Simulation summary

Crystal & Space group & Method & Remark & Result \\
\hline
Ba2SmOsO6 & Fm-3m & DFT (r2SCAN) & has imaginary modes & most imaginary phonon frequency -49 cm⁻¹; frequency of the highest phonon mode 804 cm⁻¹ \\
Pd2F5 & C2/c & DFT (r2SCAN) & has imaginary modes & most imaginary phonon frequency -401 cm⁻¹ \\
paraelectric BaAl$_2$O$_4$ & - & DFT (r2SCAN) & has imaginary modes & most imaginary phonon frequency -62 cm⁻¹; frequency of the highest phonon mode 980 cm⁻¹; frequency of the uppermost LO branch as q → 0 980 cm⁻¹ \\
Ba2TiSi2O8 & P4bm & DFT (r2SCAN) & has imaginary modes & most imaginary phonon frequency -33 cm⁻¹; frequency of the highest phonon mode 1093 cm⁻¹; frequency of the uppermost LO branch as q → 0 1093 cm⁻¹ \\
palmierite-type Sr$_3$V$_2$O$_8$ & - & DFT (r2SCAN) & has imaginary modes & most imaginary phonon frequency -67 cm⁻¹; frequency of the highest phonon mode 973 cm⁻¹; frequency of the uppermost LO branch as q → 0 973 cm⁻¹ \\
BaMoO$_3$ & No. 8 & r²SCAN+U & has imaginary modes & most imaginary phonon frequency -228 cm⁻¹; frequency of the highest phonon mode 703 cm⁻¹; frequency of the uppermost LO branch as q → 0 697 cm⁻¹ \\
Al$_3$BC & No. 194 & DFT (r2SCAN) & has imaginary modes & most imaginary phonon frequency -127 cm⁻¹; frequency of the highest phonon mode 850 cm⁻¹ \\
Pb$_4$SeBr$_6$ & No. 44 & r²SCAN+rVV10 & has imaginary modes & most imaginary phonon frequency -30 cm⁻¹; frequency of the highest phonon mode 203 cm⁻¹; frequency of the uppermost LO branch as q → 0 203 cm⁻¹ \\
δ-TaN & No. 225 & DFT (r2SCAN) & has imaginary modes & most imaginary phonon frequency -313 cm⁻¹; frequency of the highest phonon mode 597 cm⁻¹ \\
Bi$_2$Ta$_6$O$_{19}$ & No. 193 & DFT (r2SCAN) & has imaginary modes & most imaginary phonon frequency -426 cm⁻¹ \\
HgSnS & No. 156 & r²SCAN+rVV10 & has imaginary modes & most imaginary phonon frequency -19 cm⁻¹; frequency of the highest phonon mode 325 cm⁻¹; frequency of the uppermost LO branch as q → 0 325 cm⁻¹ \\
Ca4MgAl2Si3O14 & P1 & DFT (r2SCAN) & has imaginary modes & most imaginary phonon frequency -29 cm⁻¹; frequency of the highest phonon mode 1082 cm⁻¹; frequency of the uppermost LO branch as q → 0 1082 cm⁻¹ \\
PdH$_6$C$_4$O$_4$ & No. 11 & r²SCAN+rVV10 & has imaginary modes & most imaginary phonon frequency -114 cm⁻¹; frequency of the highest phonon mode 3181 cm⁻¹ \\
PdP2O6 & C2/c & DFT (r2SCAN) & has imaginary modes & most imaginary phonon frequency -19 cm⁻¹; frequency of the highest phonon mode 1316 cm⁻¹; frequency of the uppermost LO branch as q → 0 1305 cm⁻¹ \\
La$_2$PdScO$_6$ & No. 12 & DFT (r2SCAN) & has imaginary modes & most imaginary phonon frequency -79 cm⁻¹; frequency of the highest phonon mode 697 cm⁻¹ \\
Y$_3$IrO$_7$ & No. 11 & DFT (r2SCAN) & has imaginary modes & most imaginary phonon frequency -89 cm⁻¹; frequency of the highest phonon mode 774 cm⁻¹ \\
Sr2HfZrO6 & Fm-3m & DFT (r2SCAN) & has imaginary modes & most imaginary phonon frequency -174 cm⁻¹; frequency of the highest phonon mode 867 cm⁻¹ \\
Ba$_2$LaSnS$_5$ & No. 36 & r²SCAN+rVV10 & has imaginary modes & most imaginary phonon frequency -233 cm⁻¹; frequency of the highest phonon mode 332 cm⁻¹ \\
Ca$_2$InRuO$_6$ & No. 12 & DFT (r2SCAN) & has imaginary modes & most imaginary phonon frequency -129 cm⁻¹; frequency of the highest phonon mode 758 cm⁻¹ \\
Bi2Ti4O11 & C2/m & DFT (r2SCAN) & has imaginary modes & most imaginary phonon frequency -51 cm⁻¹; frequency of the highest phonon mode 966 cm⁻¹; frequency of the uppermost LO branch as q → 0 966 cm⁻¹ \\
Ca$_3$Ti$_2$O$_7$ & No. 44 & DFT (r2SCAN) & has imaginary modes & most imaginary phonon frequency -151 cm⁻¹; frequency of the highest phonon mode 879 cm⁻¹; frequency of the uppermost LO branch as q → 0 825 cm⁻¹ \\
Cu$_2$O(PO$_4$) & No. 58 & DFT (r2SCAN) & has imaginary modes & most imaginary phonon frequency -49 cm⁻¹ \\
Zn$_2$TiO$_4$ & No. 74 & DFT (r2SCAN) & has imaginary modes & most imaginary phonon frequency -22 cm⁻¹; frequency of the highest phonon mode 732 cm⁻¹; frequency of the uppermost LO branch as q → 0 732 cm⁻¹ \\
Sr$_3$Ga$_{10}$GeO$_{20}$ & No. 12 & DFT (r2SCAN) & has imaginary modes & most imaginary phonon frequency -40 cm⁻¹; frequency of the highest phonon mode 854 cm⁻¹; frequency of the uppermost LO branch as q → 0 852 cm⁻¹ \\